Li6UO6 (space group R-3m), +3% uniaxial strain along [1-100], other dimensions held / DFT-HSE06 / calculated E_g^dir 4.010 eV